{"compound": "La4GeSbTe2", "space_group": "P2/m", "method": "r²SCAN+rVV10", "colour CIELAB (L*)": 64, "colour CIELAB (a*)": -3, "colour CIELAB (b*)": -1, "colour CIELAB (C*)": 3}
{"compound": "Zr3Mn2In3", "space_group": "P-62m", "method": "r2SCAN meta-GGA", "colour CIELAB (L*)": 76, "colour CIELAB (a*)": 0.00, "colour CIELAB (b*)": 2, "colour CIELAB (C*)": 2}